crystal & space group & theory & remark & result \\
\hline
tetragonal HfPt$_{5}$Al & P4/mmm, no. 123 & r2SCAN & - & electron-phonon resistivity at 300 K 8.9 μΩ·cm \\
monoclinic Cs$_{3}$In$_{2}$I$_{5}$ & C2/m, no. 12 & N12 & - & formation enthalpy -1.03 eV per atom \\
monoclinic Ta$_{4}$ZrNbC$_{2}$N$_{4}$ & Cm, no. 8 & MACE-MPA-0 (machine-learned potential) & - & S-wave velocity of the polycrystalline material 2.826 km s⁻¹; Debye characteristic temperature from elastic data 412.8 K \\
hexagonal RbBC & P6$_{3}$/mmc, no. 194 & vdW-DF3-opt1 & without LO-TO splitting & highest Γ-point phonon frequency 799 cm-1 \\